DFT results

Task: estimate the r²SCAN result for YZrRu$_2$(212) in P4/mmm.
Answer: work function φ 3.36 eV

Q: What does r²SCAN give for Au$_2$Cd$_3$(12$\bar{3}$5) in R$\bar{3}$m?
A: The work function φ is 4.23 eV.

Task: estimate the r²SCAN result for Ca$_2$Rh$_3$Si$_5$(31$\bar{1}$) in C2/c.
Answer: work function φ 3.89 eV

Task: estimate the r²SCAN result for Co$_2$VGe(211) in Fm$\bar{3}$m.
Answer: work function φ 4.26 eV

Q: What does r²SCAN give for the (001) surface of BiZr2O2 in I4/mmm?
A: The work function φ is 5.07 eV.

Q: What does r²SCAN give for Zr$_4$TaAl$_3$(001) in I4/mcm?
A: The work function φ is 3.87 eV.

Task: estimate the r²SCAN result for NbV$_2$C$_2$(01$\bar{1}$5) in R$\bar{3}$m.
Answer: work function φ 4.14 eV

Task: estimate the r²SCAN result for the (021) surface of Y3Pd in Pnma.
Answer: work function φ 3.23 eV

Q: What does r²SCAN give for TaVW(110) in I4mm?
A: The work function φ is 4.82 eV.

Q: What does r²SCAN give for LaPm$_2$Si$_4$(110) in Immm?
A: The work function φ is 3.39 eV.

Task: estimate the r²SCAN result for Fe$_5$Co$_4$(107) in I4/mmm.
Answer: work function φ 4.63 eV

Task: estimate the r²SCAN result for Co$_5$Ir$_4$(301) in I4/mmm.
Answer: work function φ 5.22 eV

Q: What does r²SCAN give for the (001) surface of ZrOsSi in Pnma?
A: The work function φ is 3.15 eV.

Q: What does r²SCAN give for Ti$_2$N(21$\bar{3}$1) in P$\bar{3}$1m?
A: The work function φ is 3.40 eV.

Task: estimate the r²SCAN result for Ti$_9$C$_2$N$_4$(10$\bar{1}$2) in P$\bar{3}$c1.
Answer: work function φ 3.13 eV

Q: What does r²SCAN give for the (111) surface of Zr3Sn2 in P4/mbm?
A: The work function φ is 4.10 eV.

Task: estimate the r²SCAN result for the (212) surface of Ta2WSn in P42/mmc.
Answer: work function φ 4.15 eV

Task: estimate the r²SCAN result for the (010) surface of Tm2InTe in Cmcm.
Answer: work function φ 3.39 eV

Q: What does r²SCAN give for the (001) surface of Sr3Au8Sn3 in Pnnm?
A: The work function φ is 3.76 eV.

Task: estimate the r²SCAN result for Mg$_6$Ag$_3$Cd(010) in P2$_1$/m.
Answer: work function φ 4.02 eV

Task: estimate the PBEsol result for the (110) surface of Sc2OsIr in Fm-3m.
Answer: work function φ 4.26 eV

Q: What does r²SCAN give for the (112) surface of MnPt in P4/mmm?
A: The work function φ is 4.41 eV.

Q: What does r2SCAN+rVV10 give for Sc$_3$SiN$_2$(10$\bar{1}$0) in P6$_3$/mmc?
A: The work function φ is 2.93 eV.

Task: estimate the LDA result for Sc$_4$HfN$_5$(105) in Immm.
Answer: work function φ 2.91 eV

Task: estimate the r2SCAN+rVV10 result for the (021) surface of PaZr2 in Cmcm.
Answer: work function φ 3.71 eV

Task: estimate the r²SCAN result for Ti$_3$SnN$_2$(0001) in P6$_3$/mmc.
Answer: work function φ 4.89 eV

Task: estimate the r²SCAN result for ZrTi$_2$N(041) in Cmmm.
Answer: work function φ 2.85 eV

Q: What does r²SCAN give for the (111) surface of Zr2Ni2Ag in P4/mbm (no spin)?
A: The work function φ is 3.80 eV.

Task: estimate the r²SCAN result for the (0001) surface of Ni3InGa2 in P6/mmm (no spin).
Answer: work function φ 4.35 eV

Task: estimate the r²SCAN result for Zr$_5$Sn$_3$P(11$\bar{2}$0) in P6$_3$/mcm.
Answer: work function φ 4.17 eV

Q: What does r²SCAN give for the (211) surface of Ti2CrRh in P4/mmm?
A: The work function φ is 3.72 eV.

Q: What does vdW-DF3-opt2 give for YAlC(101) in Cmcm?
A: The work function φ is 3.82 eV.